Simulation summary

## tetragonal Bi (bismuth) (I4/mcm)
r2SCAN+rVV10 results
net magnetic moment μ: 0.0 μB per atom